Computed values

## RuTlTeO6 [P312], neutral O vacancy, 27-atom cell
PBEsol results
density of states within about 0.4 eV of the Fermi level: 0.389 states/eV per atom
spin polarisation near the Fermi level: -16.72 %
net spin moment of the cell: 4.642 μB
largest spin moment on one atom: 1.038 μB

## Fe1 Ga1 Ir1 [P$\bar{6}$2m, hexagonal], neutral Ir-on-Ga antisite, 27-atom supercell
PBEsol results
density of states within about 0.4 eV of the Fermi level: 0.707 states/eV per atom
spin polarisation near the Fermi level: -19.44 %
net spin moment of the cell: 25.76 μB
largest spin moment on one atom: 2.846 μB

## N1 O1 Ti6 [P$\bar{3}$1c, trigonal], (10$\bar{1}$1) surface, film 8.0 angstroms in thickness
r2SCAN results
surface energy: 2.41 J/m²

## Co1 Hf2 Sb1 [P2$_{1}$/m, monoclinic]
r2SCAN+rVV10 results
density of states within about 0.4 eV of the Fermi level: 0.588 states/eV per atom